Simulation summary

cesium lanthanum cobalt chloride (CsLaCoCl$_{6}$) (C2) / r2SCAN+U+rVV10 / ⟨q$_{Bader}$⟩(Cs) 0.90 e / ⟨q$_{Bader}$⟩(La) 2.13 e / ⟨q$_{Bader}$⟩(Co) 1.29 e / ⟨q$_{Bader}$⟩(Cl) -0.72 e
LiCrPO$_{4}$ (P2$_{1}$/m) / r2SCAN+U / effective mass of electrons along the crystallographic b axis 8.7 m0 / electron effective mass at 3° from c* 8.8 m0 / effective mass m$_{n}$* for electrons 3° away from the a axis 20 m0
gold tin telluride (Au$_{2}$SnTe) (P2$_{1}$/m) / HSE06 / calculated band-gap energy (incl. SOC) 0.00 eV
V(SH)S (P21/m) / r2SCAN+rVV10 / hydrostatic pressure coefficient of the energy gap -6.9 meV/GPa / calculated band gap volume deformation potential 0.24 eV / calculated volume deformation potential of the minimum direct band gap 0.08 eV / log-log slope of magnetic moment versus volume 0.20 / hydrostatic bulk modulus 34.6 GPa